First-principles data

Within r²SCAN, the (100) surface of tetragonal Fe$_{3}$S (I-4, No. 82) (8.9 Å film) (remark: doubtful: it includes the strain energy of another functional's geometry) is found to have an E$_{surf}$ of 0.8 J/m².